Simulation summary

We ran detailed balance with unit sticking on optB88-vdW//rev-vdW-DF2 on AlH(CH3)Cl(ads) on Al3Ti(110) with Al termination (remark: the same calculation in rev-vdW-DF2 missed its lab check on binding energies; some starts fell apart, so it may be short-lived) and found that its log10 k_des(200 °C) in s⁻¹ is -0.5, its log10 k_des(300 °C) in s⁻¹ is 2.6 and its log10 k_des(400 °C) in s⁻¹ is 4.8.
When an O atom (bonded to 3 In and 1 Zn; 3.96 Å from the defect) at interstitial H (charge +1; as a hydroxyl; nearest metals In at 2.6 Å, Zn at 2.6 Å, Ga at 2.7 Å, In at 2.8 Å and Zn at 2.8 Å) in amorphous InGaZnO4 of low density (5.24 g/cm³) is calculated with r2SCAN meta-GGA (remark: not checked against measurements; a learned potential made the glass; without the cell's charged background, about 0.2 eV higher per unit of positive charge; with the core hole its sign may differ), the initial-state O 1s core-level shift (CLS) from the mean O binding energy in the defect-free film is -0.26 eV and the initial-state O 1s core-level binding energy shift relative to the same atom in the defect-free structure is 0.04 eV.
We ran r2SCAN meta-GGA on the complex formed by an interstitial F atom and a Si atom occupying a Hf lattice site in monoclinic HfO2 in #14 (charge -1, atom: F with 1 Si at 1.54 Å, part of the defect) and found that its ground-state q_Bader(F) is -0.86 e.
When the gas-phase dissociative electron attachment e⁻ + Ti(NEtMe)3 → Ti(NEtMe)2 + NEtMe⁻ is calculated with PBE0-D3(BJ)//ωB97X-D3(BJ) (remark: not checked against measurements), the thermochemical reaction threshold ΔE(0 K) is 2.88 eV.
We ran rev-vdW-DF2 on H2O adsorbed on the Ir(211) surface (remark: this method missed its lab check) and found that its Ead (negative = bound) is -0.72 eV.
When the reaction SiCl2* → SiCl* + Cl* (decomposition of an adsorbed fragment; the group's Cl moves to a surface Ge atom that is bonded to its site) bridging neighbouring atoms of two dimers in one row (Si and Si) on otherwise clean Si0.5Ge0.5(001)-2×1 with its in-plane lattice constant fixed to that of Si (strain −2.0%) (2.36 nm² simulation cell) is calculated with r2SCAN+rVV10 (remark: this method missed its lab check on barriers; one random arrangement of the alloy; the reference surface relaxed to a lower form), the forward reaction barrier, Ea,fwd is 0.72 eV and the barrier for the reverse reaction is 0.54 eV.
We ran DFT (PBEsol) on a lone Pd ad-atom on Pt(110) and found that its energy change on swapping places with a surface atom is 0.113 eV.
We ran r2SCAN meta-GGA on WSi2 in #139 (C11b phase, strained along the (001) normal, no lateral cell relaxation) and found that its E_strain at tensile strain ε = 1.2% is 3.4 meV per atom, its E_strain at tensile strain ε = 3% is 20.1 meV per atom, its E_strain at tensile strain ε = 6% is 73.1 meV per atom and its E_strain at tensile strain ε = 9% is 148.9 meV per atom.
We ran harmonic transition-state theory on RPBE//rev-vdW-DF2 on the reaction Rh(C2H4)2(Cp)* → Rh(C2H4)(Cp)* + C2H4* on Rh(111) precovered with 10.2 O per nm² (periodic surface cell of 1.57 square nanometres) (remark: includes a transfer of charge that depends on the cell, and is probably overstated; may be too fast, as any rise to the separated fragments isn't counted; the reactant is unbound in this method, so this means little) and found that its log₁₀ of the forward rate constant kf (s⁻¹) at 200 °C is 8.6, its log₁₀ of the forward rate constant kf (s⁻¹) at 300 °C is 9.5 and its log₁₀ of the forward rate constant kf (s⁻¹) at 400 °C is 10.1.
When the gas-phase reaction In(CF3)⁺ → In + CF3⁺ is calculated with ωB97M-V//ωB97X-D3(BJ) (remark: not checked against measurements), the reaction energy for dissociation at 0 K is 3.31 eV.
When the gas-phase reaction Zn(OtBu)2 + HF → ZnF(OtBu) + tBuOH is calculated with PBE0-D3(BJ), the magnitude of the imaginary vibrational frequency at the first-order saddle point is 338 cm^-1, the RTS(F-H) for bond breaking is 1.110 Å, the RTS(Zn-O) for bond breaking is 1.865 Å, the transition-state O-H bond length (bond being formed) is 1.251 Å and the transition-state Zn-F bond length (bond being formed) is 2.164 Å.
When the reaction HfCl4 → HfCl3* + Cl* at a full inhibitor layer of trimethoxy(propyl)silane (bound by Si(nPr)(OMe)3 → SiC6H15O3* + ½ H2; 1.9 per nm²) on bare ruthenium(0001) (lateral cell area 1.57 nm², under 10 Pa of gas) is calculated with transition-state theory on optB88-vdW//r2SCAN+rVV10 (remark: not checked against measurements; from a constrained structure, not a true saddle; the inhibitors move aside, over an unknown barrier; the top may be a constrained point on the way into the layer; with estimated vibrations), the Arrhenius parameter Ea for the rate constant from the adsorbed state at 250 °C is 0.99 eV, the log10 of the forward rate constant from the adsorbed state (s⁻¹) at 250 °C is 4.0, the base-10 logarithm of the reverse rate coefficient in s⁻¹ at 250 °C is -2.1 and the log10 of the reaction probability per surface collision at 250 °C is -4.1.
We ran DD-r2SCAN on a vacancy of Si in α-quartz SiO2 in P3221 (net spin 1 μB at charge -1 and 0 μB at charge -2, in a metastable form at charge -1) (remark: one charge is never the lowest (negative U)) and found that its offset ΔQ of the potential energy curve minima for charge states -1 and -2 is 2.34 amu^½ Å and its max. atomic displacement, -1/-2 is 0.26 Å.
When Pca21-phase ZrO2 doped with 6.25% Y and 6.25% Sc (cation-site basis) and containing 3.12% compensating O vacancies (O-site basis) (relaxed lattice parameters and positions (zero stress), one Zr28Y2Sc2O62 SQS, no configurational averaging) is calculated with DFT (PBEsol) (remark: not checked against measurements; a more distorted form of the stress-free polar phase is lower), the average ion-clamped dielectric constant ε∞ is 5.35.
When a Hf atom (bonded to 6 O at 2.05 to 2.10 Å; 2.3 Å from the defect's centre; 4.2 Å into the orthorhombic Hf0.5Zr0.5O2 from the interface) at an O vacancy (charge +2; 3.0 Å into the orthorhombic Hf0.5Zr0.5O2 from the interface) in a stack of amorphous SiO2 with an orthorhombic Hf0.5Zr0.5O2(100) overlayer is calculated with r2SCAN ΔSCF on HSE06 geometries (remark: atoms' shifts narrowly missed their lab check; one small model of the interface; the alloy is an ordered stand-in; the frozen core made Hf's shifts 21% too large in test molecules), the core-level Hf 4f binding-energy shift (relative to the mean line inside the orthorhombic Hf0.5Zr0.5O2 without the defect) is 0.26 eV.
When a Ta atom occupying a Co lattice site in fluorite-type CoSi2 is calculated with r2SCAN meta-GGA (remark: not checked against measurements), the trace of the relaxation volume tensor is 13.1 Å3, the lower bound over defect orientations of the formation energy change per unit tensile biaxial strain in the (001) plane is -386 meV/%, the (dE_f/dε_∥)_max over orientations, (001) biaxial strain, tension positive is 1 meV/%, the lowest slope of formation energy vs. tensile strain among defect orientations, uniaxial stress along [100] is -120 meV/% and the strain sensitivity of the defect formation energy under [100] uniaxial tensile stress, signed maximum over orientations is 121 meV/%.
We ran HSE06 hybrid DFT on O2 at the S site of a free-standing CdI2-type (1T) SnS2 monolayer (remark: a lower bound, as the guest's own compounds aren't counted; not checked against measurements) and found that its E_form of the neutral defect, Sn-rich, O reference: O2 gas is -2.70 eV and its E_form of the neutral defect, S-rich, O reference: O2 gas is -2.02 eV.
We ran PBE0-D3(BJ)//ωB97X-D3(BJ) on gas-phase NH2⁺ formation via e⁻ + BH(NH2) → BH + NH2⁺ + 2e⁻ (remark: not checked against measurements) and found that its thermochemical reaction threshold ΔE(0 K) is 16.43 eV.
We ran r2SCAN meta-GGA on a vacancy of Cu next to interstitial H in Cu2O in Pn-3m (charge 0) and found that its Bader charge on a single O atom at 1.2 Å from the defect centre is -1.22 e, its Bader charge on a single O atom at 1.4 Å from the defect centre is -1.11 e, its Cu Bader charge averaged over 3 atoms located 2.6 Å from the center of the defect is 0.55 e, its Cu Bader charge averaged over 3 atoms located 2.8 Å from the center of the defect is 0.54 e, its Cu Bader charge averaged over 6 atoms located 3.1 Å from the center of the defect is 0.56 e and its Bader charge on a single O atom at 3.5 Å from the defect centre is -1.10 e.
We ran ωB97M-V without VV10//ωB97X-D3(BJ) on gaseous CoOBr2 (name: dibromooxocobalt) and found that its μ is 0.67 D.
We ran HISS on V_N near the Si3N4/Al0.25Ga0.75N interface on the polar faces of Al0.25Ga0.75N (interface 2 between Al0.25Ga0.75N (N face, (000-1)) and amorphous Si3N4, 1.4 Å into the Si3N4, 3 Si nearest neighbours) (remark: one site in one model; shallow levels aren't counted) and found that its equilibrium charge state with EF = E_VBM of Al0.25Ga0.75N is 1 e and its most stable defect charge when the Fermi energy is at the bottom of the Al0.25Ga0.75N conduction band is -1 e.
We ran r2SCAN+rVV10 on wurtzite Ga0.75Sc0.25N doped with 2.08% In on the cation sites (relaxed lattice parameters and positions (zero stress), one Ga35Sc12InN48 SQS, no configurational averaging) (remark: not checked against measurements) and found that its thickness coupling coefficient kt² is 7.1 %.
We ran r2SCAN-D4//ωB97X-D3(BJ) on dissociative ionization of gaseous TiO(OH)2 into Ti(OH)2 + O⁺ + 2 e⁻ by electron impact (remark: not checked against measurements) and found that its thermochemical reaction threshold ΔE(0 K) is 20.77 eV.
We ran optB88-vdW//rev-vdW-DF2 on the elementary step star-C4(ads) → CCC(ads) + C(ads) on the Al termination of Al3Ta(110) (star-C4: three bare carbon atoms around a fourth) (remark: not checked against measurements) and found that its energy of reaction with all species adsorbed separately is -0.51 eV.